Calculated properties

## methylated a-SiO2 slab modeling SiOCH, bearing 2.8 Si-CH3 groups and 1.4 OH groups per nm², reaction MoOF4 → MoOF3* + F* (opening one of the surface's Si-O bonds), in-plane cell area 1.45 nm²
r²SCAN+rVV10 results
remark: one patch of a glass that a learned potential made; the slab may have a lower form
d_TS(Mo–O) of the bond formed in the reaction: 1.94 Å
d_TS(F–Si) of the bond formed in the reaction: 1.66 Å
Mo–F separation at the saddle point for the bond that breaks: 2.44 Å
O–Si separation at the saddle point for the bond that breaks: 2.03 Å
lower bound on the imaginary frequency of the transition state: 44 1/cm

## TiN(111) covered by a complete O layer continuing the N sublattice, with H on one third of the O atoms, reaction Mo(cht)(CO)3 → Mo(cht)(CO)2* + CO (Mo(cht)(CO)3 = tricarbonyl(cycloheptatriene)molybdenum), in-plane cell area 0.93 nm²
r²SCAN+rVV10 results
d_TS(Mo–O) of the bond formed in the reaction: 2.31 Å
Mo–C separation at the saddle point for the bond that breaks: 2.74 Å
lower bound on the imaginary frequency of the transition state: 131 1/cm

## amorphous Al2O3 with 7.2 OH per nm², reaction Mo(MeCp)(CO)2(NO) → Mo(MeCp)(CO)(NO)* + CO (Mo(MeCp)(CO)2(NO) = dicarbonyl(methylcyclopentadienyl)(nitrosyl)molybdenum), 1.11 nm² cell
r²SCAN+rVV10 results
remark: one patch of a glass that a learned potential made; the slab has a lower form
d_TS(Mo–O) of the bond formed in the reaction: 2.17 Å
Mo–C separation at the saddle point for the bond that breaks: 2.54 Å
lower bound on the imaginary frequency of the transition state: 228 1/cm
ZPE correction to the transition-state energy, relative to the separated reactants: 0.01 eV